{"compound": "hexagonal NiSe", "space_group": "P63/mmc", "system": "(11-20) surface", "method": "r²SCAN", "γ_surf [J/m²]": 0.72}
{"compound": "Ba3W2O9", "space_group": "R-3c", "method": "r²SCAN", "E_form [eV/atom]": -2.92}
{"compound": "Heusler Pd2SnY", "method": "r²SCAN", "magnetic moment [μB/atom]": 0.00}
{"compound": "AlRh3Te6", "space_group": "R-3", "method": "r²SCAN", "density [g/cm^3]": 7.80, "cohesive energy (E_coh) [eV/atom]": 3.80, "total density of states (TDOS) at EF [per eV per atom]": 0.355}
{"compound": "NiPt2Zn", "space_group": "P4/mmm", "method": "PBE", "density [g/cm^3]": 15.26, "formation energy ΔEcp relative to the most competing phases [meV per atom]": 18, "cohesive energy (E_coh) [eV/atom]": 4.54, "total density of states (TDOS) at EF [per eV per atom]": 0.85}
{"compound": "SiC: 4H-SiC with 2 N and 1 H added, and 3 C removed, in charge state +1, structure 66cbbc", "method": "PBEsol", "relative energy (starting structure = 0) [eV]": -2.25}
{"compound": "Li3O5Tc", "space_group": "Pc", "method": "HSE06", "calculated smallest valence-to-conduction band separation at the same k-point [eV]": 3.23}
{"compound": "CsBr2F", "space_group": "P4/mmm", "method": "r²SCAN", "stabilisation energy of the self-trapped hole relative to the delocalised hole [eV]": 0.75, "self-trapped hole (STH) level above Ev [eV]": 1.92}
{"compound": "K2O4SiZn", "space_group": "I-4", "method": "r²SCAN", "magnetic moment [μB/atom]": 0.00}
{"compound": "F6MgRe", "space_group": "R-3", "method": "r²SCAN", "mean atomic volume [Å^3/atom]": 13.2}
{"compound": "Ga7V3Zn2", "space_group": "P4/mmm", "method": "r²SCAN", "E_form [eV/atom]": -0.18}
{"compound": "BaSrAuSn", "space_group": "F-43m", "system": "(210) surface", "method": "r²SCAN", "γ_surf [J/m²]": 0.51}
{"compound": "Rb2S3Si", "space_group": "C2/m", "method": "DD-r2SCANH with spin-orbit coupling", "calculated band gap [eV]": 5.22}
{"compound": "IRhTe", "space_group": "Pmmn", "method": "r2SCAN+rVV10", "E_form [eV/atom]": -0.40}
{"compound": "Al7Cu16Sm6", "space_group": "R3m", "method": "r²SCAN", "density [g/cm^3]": 7.36, "formation energy ΔEcp relative to the most competing phases [meV per atom]": 55, "total density of states (TDOS) at EF [per eV per atom]": 0.50}
{"compound": "P in Ge(001) at −3% strain under Se at Δμ = −0.35 eV", "method": "LDA", "Δμ at which the surface clears [eV]": -0.642, "avg. surface stress [N/m]": 1.17, "phase-boundary distance [eV]": 0.29, "segregation energy E_seg [eV]": -0.151}
{"compound": "Cd2GeI6", "space_group": "R-3m", "method": "optB86b-vdW", "magnetic moment [μB/atom]": 0.00}
{"compound": "(112) Ruddlesden–Popper Cl2Cs2I2Sn surface", "space_group": "I4/mmm", "method": "vdW-DF-cx", "γ_surf [J/m²]": 0.21}
{"compound": "Ni2Pt2Rh", "space_group": "P4mm", "method": "r²SCAN", "mean atomic volume [Å^3/atom]": 13.2}
{"compound": "Na4BaO3", "space_group": "C2/m", "method": "r²SCAN", "density [g/cm^3]": 3.61, "formation energy ΔEcp relative to the most competing phases [meV per atom]": 50, "cohesive energy (E_coh) [eV/atom]": 3.51}
{"compound": "CuGaI4", "space_group": "I-4", "method": "an optimally tuned hybrid (PBE-based)", "tuned short-range Fock exchange fraction α [%]": 42.7, "spatial spread of the Wannier orbital on which the hybrid functional is tuned [Å²]": 2.33}
{"compound": "LaScRu4", "space_group": "P-3m1", "method": "PBE", "E_form [eV/atom]": -0.22}
{"compound": "Na2Te3Th", "space_group": "C2/c", "system": "interstitial H", "method": "the study of a defect (r2SCAN+rVV10, against HSE06's band edges)", "E_f(defect) at EF = (EV + EC)/2 for the most favorable chemical potentials [eV]": 1.67}
{"compound": "CsCuO4Sc2", "space_group": "P-6m2", "method": "r2SCAN+rVV10", "calculated smallest valence-to-conduction band separation at the same k-point [eV]": 1.86}
{"compound": "Cs2Ag3Te2F", "space_group": "C2/m", "method": "r2SCAN+rVV10", "density [g/cm^3]": 6.08, "formation energy ΔEcp relative to the most competing phases [meV per atom]": 27, "cohesive energy (E_coh) [eV/atom]": 3.18}
{"compound": "(0001) CuNiSb2 surface", "space_group": "P-3m1", "system": "NM calculation", "method": "PBE", "γ_surf [J/m²]": 0.77}
{"compound": "MoTe2 (dopant: Nb, doping density: 10^20/cm³, growth: 800 °C at anion share 0.3)", "method": "r2SCAN", "remark": "an upper limit", "log10(compensating charge concentration [cm^-3])": 12}
{"compound": "Be2PoTe", "space_group": "P3m1", "system": "gap: HSE06, wavelength: 589, thickness: 500", "method": "r2SCAN+rVV10 with independent particles and HSE06's gap, at 589 nm", "sub-direct-gap refractive index n(589 nm)": 2.92, "birefringence at 589 nm (if below the direct band gap)": 0.040}
{"compound": "Zn2GaSe3Br", "space_group": "P1", "method": "r2SCAN+rVV10", "mean atomic volume [Å^3/atom]": 24.4}
{"compound": "(001) BeKP surface", "space_group": "P4/nmm", "method": "r2SCAN+rVV10", "γ_surf [J/m²]": 0.16}
{"compound": "B4AsP3", "space_group": "P3m1", "system": "(0001) surface", "method": "r²SCAN", "remark": "may be polar", "γ_surf [J/m²]": 2.34}
{"compound": "(311) AuBiLa surface", "space_group": "F-43m", "method": "r²SCAN", "γ_surf [J/m²]": 0.60}